DFT results

We ran rev-vdW-DF2 on Ru(cymene)(tmm) adsorbed on Ru(0001) (cymene: p-cymene, tmm: trimethylenemethane) and found that its shortest bond from adsorbate C to surface Ru is 2.27 Å, its shortest bond from adsorbate H to surface Ru is 1.90 Å, its longest Ru-C bond length within the adsorbate is 2.32 Å, its longest C-C bond length within the adsorbate is 1.53 Å and its C-H bond length within the adsorbate is 1.15 Å.